{"formula": "non-crystalline Al2O3 with 7.2 surface OH groups per square nanometer", "case": "inhibitor layer of bis(dimethylamino)dimethylsilane (bound by SiMe2(NMe2)2 + H* → SiC4H12N* + C2H7N), surface cell area 1.11 nm²", "xc": "ωB97M-V//r2SCAN+rVV10", "remark": "r2SCAN+rVV10 missed its lab check on layers' densities and losses; one patch of a glass that a learned potential made; the full layer is bonded otherwise than a lone molecule; the slab has a lower form", "full-layer coverage, until sites run out or further molecules gain over 0.6 eV less than the first [molecules per nm²]": 1.8}